Relaxed structures from a DFT study of interstitial Al at the Si core of the 90° Shockley partial in SiC (F-43m)

They can include metastable forms and reference structures, such as a clean host or a free molecule. Learned potentials proposed many of the starting structures, and made any amorphous part.

The defect in the dipole's cell (AlC288Si288, charge -1), relaxed in r2SCAN:
577
Lattice="15.0888 -15.1411 0.0158 16.9147 15.1411 -0.0209 0 0 12.3218" pbc="T T T"
C 8.442 -7.89 0.019
C 13.819 -7.885 0.008
Si 10.243 -7.257 0.013
Si 15.603 -7.251 0.008
Si 20.901 -7.25 0.009
C 10.28 -5.358 0.013
C 15.643 -5.365 0.009
C 20.925 -5.38 0.012
Si 22.696 -4.786 0.027
Si 6.594 -4.715 0.009
Si 12.095 -4.725 0.014
Si 17.428 -4.731 0.008
C 22.751 -2.902 0.027
C 27.842 -2.919 0.006
C 12.213 -2.836 0.019
C 17.54 -2.845 0.005
Si 8.307 -2.185 0.024
Si 14.05 -2.2 0.014
C 14.346 -0.317 0.024
Si 16.128 0.324 0.005
Si 6.038 0.365 0.021
C 16.299 2.214 0.006
C 27.263 2.155 0.002
C 11.098 2.359 0.013
Si 18.095 2.844 -0.001
Si 12.855 2.905 0.011
C 18.163 4.736 0.004
C 23.55 4.68 0.029
C 7.575 4.809 -0.001
C 12.881 4.771 0.014
Si 25.35 5.327 0.005
Si 9.348 5.397 0.004
Si 14.645 5.38 0.008
Si 19.956 5.353 0.006
C 9.341 7.247 0.008
C 14.642 7.258 0.01
C 19.968 7.252 0.002
Si 11.108 7.854 0.026
Si 16.406 7.888 0.002
Si 21.755 7.882 0.006
C 16.364 9.776 -0.005
C 21.725 9.782 -0.005
Si 12.827 10.354 0.007
Si 18.128 10.408 -0.01
Si 10.986 0.507 0.093
Si 23.542 2.754 0.065
C 11.081 9.715 0.052
Si 24.519 -2.326 0.172
C 7.714 -0.381 0.151
C 25.055 -0.502 0.604
C 26.588 -0.497 1.313
Si 8.764 0.49 1.316
C 13.044 -12.938 1.539
Si 14.803 -12.294 1.54
C 14.732 -10.407 1.545
C 20.02 -10.354 1.531
Si 16.498 -9.767 1.544
C 16.486 -7.884 1.547
Si 18.255 -7.245 1.548
C 18.289 -5.368 1.549
C 7.549 -5.307 1.548
Si 9.375 -4.69 1.529
C 20.149 -2.87 1.545
C 3.809 -2.819 1.547
C 9.421 -2.774 1.489
Si 11.343 -2.166 1.532
Si 16.705 -2.203 1.547
Si 5.588 -2.14 1.548
C 22.174 -0.383 1.493
C 16.967 -0.319 1.534
Si 3.423 0.344 1.534
Si 18.778 0.311 1.504
Si 30.164 0.31 1.497
C 3.24 2.235 1.519
C 18.974 2.201 1.533
C 8.464 2.32 1.506
Si 15.446 2.85 1.547
Si 20.801 2.804 1.536
Si 4.96 2.921 1.505
Si 10.224 2.949 1.546
C 15.506 4.739 1.548
C 20.852 4.71 1.545
C 26.243 4.661 1.539
Si 6.686 5.42 1.524
Si 17.285 5.368 1.544
C 22.667 7.249 1.549
C 17.294 7.26 1.543
Si 19.073 7.888 1.541
C 19.037 9.785 1.534
Si 15.462 10.393 1.535
Si 20.816 10.425 1.532
C 15.366 12.279 1.519
Si 17.103 12.928 1.513
C 16.879 14.821 1.491
Si 11.128 -9.81 1.553
C 11.131 -7.901 1.554
C 21.77 -7.872 1.551
Si 12.928 -7.258 1.553
Si 23.544 -7.29 1.56
Si 7.544 -7.239 1.56
C 12.97 -5.362 1.556
C 23.54 -5.445 1.566
Si 20.062 -4.751 1.553
Si 25.289 -4.838 1.629
Si 14.774 -4.731 1.552
C 14.891 -2.843 1.556
Si 21.921 -2.272 1.558
Si 26.962 -2.332 1.554
C 5.218 -0.257 1.554
C 11.756 -0.292 1.58
Si 13.529 0.331 1.557
C 13.667 2.223 1.551
Si 26.263 2.725 1.551
C 10.226 4.795 1.55
Si 22.656 5.326 1.569
Si 12 5.381 1.553
C 11.992 7.243 1.562
Si 13.753 7.872 1.551
C 13.713 9.748 1.55
C 25.261 -2.996 1.717
C 24.384 2.105 1.657
Si 23.919 0.23 1.869
C 9.195 -0.303 2.921
Si 8.616 -2.13 3.044
C 29.27 -0.34 2.999
Si 21.344 0.269 3.024
Si 27.394 0.262 2.958
C 5.8 2.374 3.05
Si 7.561 2.969 3.026
C 15.698 -12.926 3.079
Si 17.444 -12.279 3.078
C 12.047 -10.427 3.09
C 17.386 -10.398 3.084
Si 13.828 -9.782 3.087
Si 19.139 -9.752 3.083
C 8.442 -7.889 3.098
C 13.82 -7.89 3.091
C 19.126 -7.885 3.089
Si 15.602 -7.254 3.089
Si 20.89 -7.27 3.093
Si 10.239 -7.242 3.091
C 15.644 -5.368 3.092
C 20.9 -5.416 3.095
C 10.263 -5.323 3.085
Si 22.666 -4.846 3.1
Si 12.084 -4.714 3.092
Si 17.428 -4.731 3.09
Si 6.652 -4.64 3.088
C 22.675 -3.022 3.094
C 27.844 -2.907 3.101
C 12.174 -2.813 3.098
C 17.538 -2.848 3.088
C 6.643 -2.659 3.077
Si 2.849 -2.199 3.074
Si 14.038 -2.195 3.094
Si 19.325 -2.222 3.084
C 2.571 -0.308 3.053
C 14.326 -0.314 3.103
C 19.557 -0.335 3.064
Si 0.79 0.322 3.052
Si 16.129 0.322 3.083
Si 10.932 0.356 3.105
Si 5.942 0.514 3.096
C 11.037 2.24 3.078
C 16.302 2.213 3.084
C 21.664 2.157 3.099
C 27.238 2.159 3.062
Si 18.1 2.841 3.078
Si 29.024 2.817 3.056
Si 12.816 2.857 3.087
C 12.856 4.736 3.091
C 18.168 4.737 3.082
C 23.548 4.679 3.129
C 7.575 4.812 3.056
Si 25.35 5.324 3.087
Si 9.345 5.4 3.083
Si 14.63 5.362 3.088
Si 19.963 5.357 3.084
C 14.632 7.244 3.089
C 9.338 7.25 3.091
C 19.979 7.265 3.08
Si 11.108 7.845 3.108
Si 16.4 7.88 3.082
Si 21.772 7.902 3.084
C 11.089 9.696 3.133
C 16.357 9.768 3.076
C 21.761 9.829 3.072
Si 12.825 10.354 3.096
Si 18.12 10.402 3.071
C 18.013 12.292 3.056
Si 14.459 12.913 3.051
Si 23.532 2.756 3.186
Si 24.354 -2.35 3.27
C 23.848 -0.518 3.732
Si 8.044 0.51 4.043
C 22.311 -0.504 4.408
C 26.732 -0.385 4.545
C 8.424 2.294 4.546
C 13.027 -12.942 4.617
Si 14.794 -12.299 4.619
C 14.727 -10.41 4.627
C 20.021 -10.361 4.633
Si 11.146 -9.783 4.633
Si 16.494 -9.77 4.625
C 11.138 -7.878 4.632
C 16.483 -7.887 4.63
C 21.777 -7.888 4.636
Si 18.252 -7.25 4.629
Si 23.546 -7.29 4.648
Si 7.544 -7.235 4.637
Si 12.931 -7.248 4.63
C 12.969 -5.353 4.632
C 18.284 -5.375 4.631
C 7.549 -5.301 4.632
Si 20.056 -4.764 4.632
Si 9.371 -4.68 4.63
Si 14.773 -4.729 4.632
C 20.136 -2.893 4.628
C 3.799 -2.829 4.609
C 9.418 -2.754 4.632
C 14.888 -2.842 4.633
Si 21.904 -2.329 4.616
Si 26.956 -2.277 4.632
Si 16.7 -2.202 4.627
Si 5.567 -2.139 4.599
C 5.113 -0.269 4.578
C 16.948 -0.317 4.627
Si 3.372 0.339 4.596
Si 13.499 0.334 4.639
Si 18.75 0.316 4.608
Si 30.134 0.306 4.561
C 3.234 2.233 4.605
C 13.658 2.222 4.629
C 18.959 2.206 4.622
Si 15.444 2.848 4.623
Si 20.78 2.819 4.624
Si 26.334 2.805 4.636
Si 4.956 2.916 4.603
Si 10.196 2.895 4.602
C 15.503 4.736 4.627
C 20.845 4.721 4.629
C 26.278 4.708 4.622
C 10.215 4.757 4.618
Si 22.649 5.339 4.648
Si 6.694 5.394 4.61
Si 11.99 5.365 4.632
Si 17.284 5.364 4.623
C 11.986 7.23 4.643
C 17.293 7.256 4.621
C 22.665 7.258 4.629
Si 13.749 7.861 4.63
Si 19.072 7.884 4.619
C 13.713 9.736 4.629
C 19.035 9.78 4.61
Si 15.458 10.391 4.615
Si 20.812 10.42 4.608
C 15.36 12.28 4.598
Si 17.097 12.927 4.592
C 16.859 14.82 4.564
C 23.542 -5.436 4.652
Si 25.298 -4.832 4.688
C 25.275 -2.98 4.742
Si 11.323 -2.166 4.656
C 11.673 -0.287 4.665
C 24.556 2.139 4.742
Si 24.986 0.257 4.954
C 7.677 -0.373 5.599
Si 8.304 -2.167 6.069
C 2.57 -0.313 6.14
C 19.643 -0.338 6.106
C 29.353 -0.344 6.121
Si 0.78 0.319 6.138
Si 5.978 0.35 6.069
Si 21.516 0.259 6.052
Si 27.56 0.26 6.08
C 5.853 2.247 6.128
C 21.695 2.158 6.14
Si 7.565 2.902 6.106
C 7.583 4.756 6.148
Si 18.124 10.404 6.15
C 18.02 12.293 6.137
Si 14.464 12.903 6.14
C 15.695 -12.928 6.159
Si 17.44 -12.28 6.158
C 12.05 -10.418 6.172
C 17.387 -10.396 6.165
Si 13.83 -9.777 6.17
Si 19.139 -9.739 6.164
C 8.442 -7.882 6.179
C 13.819 -7.884 6.172
C 19.132 -7.87 6.169
Si 15.602 -7.251 6.171
Si 20.902 -7.258 6.173
Si 10.238 -7.241 6.173
C 15.642 -5.365 6.173
C 20.925 -5.386 6.175
C 10.268 -5.324 6.168
Si 22.696 -4.789 6.189
Si 6.595 -4.706 6.171
Si 12.09 -4.713 6.175
Si 17.427 -4.731 6.17
C 22.751 -2.905 6.189
C 27.841 -2.923 6.168
C 6.507 -2.811 6.158
C 12.196 -2.821 6.177
C 17.539 -2.845 6.168
Si 2.861 -2.201 6.154
Si 14.039 -2.198 6.173
Si 19.335 -2.219 6.158
C 14.311 -0.313 6.178
Si 16.111 0.325 6.163
Si 11.032 0.488 6.216
C 16.292 2.214 6.166
C 27.263 2.154 6.165
C 11.084 2.337 6.162
Si 18.091 2.843 6.16
Si 23.542 2.755 6.226
Si 29.036 2.828 6.152
Si 12.847 2.9 6.17
C 18.162 4.736 6.165
C 23.551 4.682 6.19
C 12.872 4.762 6.173
Si 25.35 5.331 6.166
Si 9.349 5.368 6.161
Si 14.64 5.375 6.168
Si 19.955 5.353 6.167
C 9.338 7.224 6.168
C 14.637 7.253 6.17
C 19.969 7.253 6.163
Si 11.103 7.842 6.186
Si 16.403 7.884 6.162
Si 21.757 7.884 6.166
C 11.078 9.705 6.212
C 16.36 9.771 6.156
C 21.727 9.787 6.153
Si 12.824 10.348 6.168
Si 24.519 -2.327 6.333
Si 8.845 0.422 6.647
C 25.055 -0.504 6.766
C 26.587 -0.499 7.475
C 9.39 -2.695 7.643
C 5.223 -0.276 7.649
C 13.046 -12.938 7.703
Si 14.805 -12.295 7.703
C 14.733 -10.408 7.708
C 20.026 -10.37 7.691
Si 11.127 -9.804 7.713
Si 16.499 -9.768 7.707
C 11.127 -7.889 7.712
C 16.487 -7.885 7.71
C 21.776 -7.896 7.708
Si 12.925 -7.252 7.714
Si 23.545 -7.301 7.719
Si 7.545 -7.234 7.72
Si 18.255 -7.247 7.71
C 23.54 -5.453 7.725
C 12.964 -5.354 7.717
C 18.288 -5.37 7.71
C 7.547 -5.299 7.708
Si 20.062 -4.753 7.713
Si 9.361 -4.653 7.689
Si 14.769 -4.728 7.712
C 20.149 -2.871 7.705
C 3.813 -2.823 7.705
C 14.883 -2.839 7.715
Si 21.921 -2.273 7.718
Si 26.961 -2.334 7.715
Si 5.594 -2.156 7.708
Si 16.699 -2.202 7.706
Si 11.323 -2.145 7.696
C 22.174 -0.384 7.653
C 11.727 -0.276 7.748
C 16.958 -0.318 7.69
Si 3.419 0.335 7.658
Si 13.517 0.337 7.73
Si 18.773 0.312 7.662
Si 30.165 0.309 7.665
C 3.246 2.226 7.675
C 8.464 2.221 7.66
C 13.659 2.225 7.714
C 18.972 2.202 7.693
Si 26.263 2.727 7.712
Si 20.8 2.805 7.696
Si 4.966 2.908 7.664
Si 10.232 2.907 7.72
Si 15.442 2.85 7.709
C 15.504 4.739 7.708
C 20.852 4.711 7.705
C 26.242 4.664 7.699
C 10.218 4.761 7.712
Si 22.656 5.328 7.729
Si 6.696 5.388 7.684
Si 11.995 5.367 7.716
Si 17.284 5.367 7.705
C 11.987 7.232 7.724
C 17.293 7.259 7.703
C 22.668 7.252 7.71
Si 13.749 7.866 7.712
Si 19.073 7.887 7.701
C 13.711 9.744 7.711
C 19.037 9.784 7.693
Si 15.46 10.39 7.696
Si 20.816 10.422 7.692
C 15.366 12.277 7.681
Si 17.104 12.927 7.676
C 16.881 14.819 7.666
Si 25.288 -4.843 7.789
C 24.384 2.106 7.817
C 25.26 -3 7.877
Si 23.919 0.23 8.03
Si 8.073 0.418 8.616
Si 27.395 0.262 9.12
C 15.71 -12.927 9.241
Si 17.457 -12.285 9.241
C 12.046 -10.425 9.248
C 17.392 -10.404 9.245
Si 13.828 -9.781 9.247
Si 19.145 -9.759 9.245
C 13.819 -7.889 9.249
C 19.129 -7.89 9.248
Si 15.602 -7.253 9.249
Si 20.892 -7.276 9.248
Si 10.235 -7.232 9.249
C 10.255 -5.304 9.246
Si 17.427 -4.731 9.249
C 17.537 -2.848 9.246
C 6.647 -2.673 9.25
Si 2.866 -2.202 9.237
Si 19.324 -2.222 9.242
C 2.627 -0.306 9.222
C 19.555 -0.335 9.221
C 29.271 -0.34 9.164
Si 0.816 0.323 9.219
Si 16.129 0.323 9.243
Si 21.343 0.269 9.183
Si 5.92 0.497 9.198
C 16.302 2.214 9.244
C 27.239 2.16 9.223
C 5.809 2.352 9.222
Si 18.099 2.841 9.238
Si 29.025 2.818 9.217
C 18.168 4.737 9.242
C 7.584 4.781 9.221
Si 25.35 5.326 9.247
Si 9.349 5.393 9.247
Si 14.632 5.364 9.25
Si 19.963 5.357 9.244
C 9.338 7.245 9.249
C 14.634 7.246 9.25
C 19.979 7.264 9.241
Si 16.401 7.882 9.243
Si 21.772 7.9 9.246
C 16.36 9.771 9.237
C 21.761 9.827 9.234
Si 18.124 10.405 9.231
C 18.024 12.296 9.218
Si 14.46 12.914 9.213
C 8.441 -7.888 9.257
C 15.642 -5.366 9.25
C 20.901 -5.421 9.251
Si 22.666 -4.848 9.258
Si 12.078 -4.703 9.254
Si 6.654 -4.647 9.254
C 22.675 -3.023 9.253
C 27.845 -2.907 9.262
C 12.163 -2.801 9.261
Si 14.032 -2.19 9.257
Si 8.632 -2.15 9.289
C 14.328 -0.311 9.265
Si 10.952 0.349 9.318
C 11.036 2.242 9.265
C 21.664 2.157 9.259
Si 23.532 2.757 9.346
Si 7.574 2.928 9.257
Si 12.818 2.859 9.258
C 12.859 4.738 9.256
C 23.548 4.68 9.289
Si 11.109 7.843 9.269
C 11.089 9.695 9.293
Si 12.825 10.354 9.257
Si 24.354 -2.351 9.43
C 9.291 -0.391 9.588
C 23.847 -0.518 9.892
C 22.31 -0.504 10.567
C 26.73 -0.384 10.706
Si 30.143 0.308 10.72
C 16.879 14.822 10.725
C 13.032 -12.941 10.776
Si 14.799 -12.299 10.779
C 14.729 -10.411 10.786
C 20.029 -10.364 10.794
Si 11.145 -9.784 10.79
Si 16.496 -9.771 10.784
C 11.137 -7.879 10.788
C 16.484 -7.887 10.788
C 21.778 -7.883 10.79
Si 18.252 -7.25 10.787
Si 23.547 -7.285 10.806
Si 7.543 -7.242 10.799
Si 12.93 -7.248 10.788
C 12.969 -5.354 10.788
C 18.284 -5.375 10.789
C 23.543 -5.432 10.811
C 7.547 -5.315 10.796
Si 20.056 -4.765 10.788
Si 25.299 -4.829 10.848
Si 9.37 -4.698 10.819
Si 14.773 -4.728 10.791
C 20.135 -2.893 10.785
C 3.814 -2.821 10.775
C 14.889 -2.842 10.791
Si 21.904 -2.329 10.775
Si 26.956 -2.275 10.792
Si 5.596 -2.159 10.772
Si 11.329 -2.158 10.837
Si 16.701 -2.201 10.786
C 5.27 -0.267 10.764
C 16.953 -0.317 10.785
Si 3.449 0.341 10.768
Si 13.524 0.335 10.823
Si 18.752 0.316 10.767
C 3.254 2.23 10.77
C 13.669 2.225 10.796
C 18.96 2.206 10.782
C 8.459 2.385 10.788
Si 20.78 2.819 10.784
Si 26.334 2.805 10.796
Si 4.974 2.912 10.786
Si 10.216 2.948 10.792
Si 15.45 2.851 10.786
C 15.508 4.74 10.788
C 20.845 4.72 10.789
C 26.277 4.707 10.782
C 10.234 4.798 10.786
Si 22.648 5.337 10.81
Si 6.698 5.401 10.775
Si 12.003 5.384 10.797
Si 17.287 5.366 10.784
C 11.995 7.244 10.806
C 17.295 7.259 10.782
C 22.664 7.254 10.791
Si 13.755 7.87 10.792
Si 19.075 7.887 10.78
C 13.718 9.743 10.79
C 19.039 9.784 10.771
Si 15.463 10.396 10.775
Si 20.818 10.422 10.772
C 15.366 12.285 10.758
Si 17.105 12.93 10.753
C 25.276 -2.978 10.902
C 9.414 -2.796 10.866
C 11.739 -0.278 10.869
C 24.555 2.138 10.902
Si 24.985 0.257 11.114
Al 8.731 0.497 11.14
Si 21.516 0.258 12.212
Si 27.561 0.261 12.238
C 15.7 -12.927 12.318
Si 17.446 -12.281 12.321
C 12.05 -10.419 12.33
C 17.389 -10.395 12.324
Si 13.83 -9.777 12.328
Si 19.14 -9.734 12.323
C 19.132 -7.866 12.327
C 6.506 -2.83 12.323
Si 2.872 -2.199 12.319
Si 19.336 -2.219 12.318
C 2.619 -0.308 12.302
C 19.645 -0.339 12.266
C 29.354 -0.342 12.276
Si 0.804 0.322 12.295
C 21.695 2.157 12.301
C 5.875 2.265 12.312
Si 29.036 2.828 12.31
Si 7.588 2.961 12.303
C 18.028 12.299 12.298
Si 14.466 12.906 12.299
